Computed values

Pt$_3$GeBi$_5$ (P31m) / r2SCAN+rVV10 / electrons per atom (filled shells, Bi 6s): 1.9 / band centre from the Fermi level (filled shells, Bi 6s): -11.00 eV / electrons per atom (filled shells, Bi 6p): 3.0 / band centre from the Fermi level (filled shells, Bi 6p): -3.26 eV
Ba$_3$O$_2$S (P$\bar{3}$m1) / r2SCAN / distance to the next valence band: 0.00 eV
CaY$_2$Pd (Cmcm) / r2SCAN / energy of formation: -0.40 eV per atom
Ca$_8$Bi$_5$Sb (I$\bar{4}$) / HSE06 / calculated band gap: 0.00 eV
La$_2$AlSn$_2$ (Immm) / r2SCAN / electrons per atom (filled shells, La 5d): 2.1 / band centre from the Fermi level (filled shells, La 5d): -1.66 eV / electrons per atom (filled shells, La 4f): 0.1 / band centre from the Fermi level (filled shells, La 4f): -1.33 eV / electrons per atom (filled shells, Al 3p): 2.1 / band centre from the Fermi level (filled shells, Al 3p): -2.62 eV
Co2PuBr8 (C2/m) / r2SCAN+U+rVV10 shifted to the HSE06 gap / refractive index at 589 nm (at 34° from c): 1.43 / refractive index at 589 nm (along b): 1.72 / refractive index at 589 nm (at 36° from a): 1.98
MgZn3 (Pmmn) / r2SCAN / states at the Fermi level: 0.24 per eV per atom
WFe$_4$Pt (F$\bar{4}$3m) / r2SCAN / field gradient Vzz (W): 0.00 ×10²¹ V/m² / field gradient Vzz (Fe): -6.92 ×10²¹ V/m² / field gradient's asymmetry (Fe): 0.00 / field gradient Vzz (Pt): 0.00 ×10²¹ V/m²